crystal & space group & theory & calculated band gap [eV] \\
\hline
Sc2SbTe5 & P1 & r2SCAN+rVV10 & 0.20 \\
TiCrCuO4 & P2_1 & r2SCAN+U & 0.88 \\
HfMnCu2S4 & R-3m & r2SCAN+rVV10 & 0.00 \\
Pa2Sn4O9 & I4/m & HSE06 & 3.27 \\
AgAsSe3 & P2_1/c & r2SCAN+rVV10 & 0.82 \\
Mg7B & R-3m & r2SCAN & 0.00 \\
Zn3CdSi4As8 & P1 & HSE06 & 1.82 \\
Fr2NaInCl6 & Fm-3m & HSEsol & 4.54 \\
Mn5Sc & Amm2 & r2SCAN & 0.00 \\
Ba2GaO3 & P21/c & r2SCAN & 2.22 \\
Pt3SrSe4 & Pm-3n & HSE06 & 0.00 \\
XeBr2 & P4/m & r2SCAN+rVV10 & 2.23 \\
MgYAsSe & Pmmn & HSE06 & 1.04 \\
Ga4YN5 & Pca2_1 & r2SCAN & 1.40 \\
TiRu3B2 & Pm & r2SCAN & 0.00 \\
V2MoO5 & C2/c & HSE06 & 1.47 \\
Al24CaO36 & Amm2 & HSE06 & 3.19 \\
CuGaGe2As4 & I-4 & r2SCAN & 0.06 \\
NbZr2N3 & R3m & r2SCAN & 0.00 \\
Cs14Te3P4O16 & P1 & HSE06 & 1.64 \\
WZrN2 & P2_1/m & r2SCAN & 0.00 \\
Sr2SbF & P4/nmm & r2SCAN & 1.42 \\
NbGd2O5 & P2/c & r2SCAN & 0.82 \\
K2Ag4CdF16 & P422 & GW (G0W0@r2SCAN) & 5.49 \\